First-principles data

formula; space group; system; theory; elastic strain energy [meV per atom]; uniaxial tensile stress (negative in compression) [GPa]
Zn4SSe2Te; I-42m; -3% [001] uniaxial strain, lateral dimensions fixed; DFT-PBEsol; 5.727; -2.717